First-principles data

Compound; System; Functional; Remark; Quadrupole coupling C_Q of ¹⁷O [MHz]
amorphous InGaZnO4 (a-InGaZnO4); "O atom (bonded to 1 In, 1 Ga and 2 Zn; 3.94 Å from the defect) at interstitial H (charge -1; as H on metal; nearest metals In at 1.8 Å, In at 2.0 Å, Ga at 2.7 Å, Zn at 2.7 Å and Zn at 3.0 Å)"; LAK on r2SCAN geometries; "such values missed their lab check; a learned potential made the glass; usually not the lowest form at this charge; includes a lasting rearrangement of the glass; the sign means little, as η is near 1"; -1.30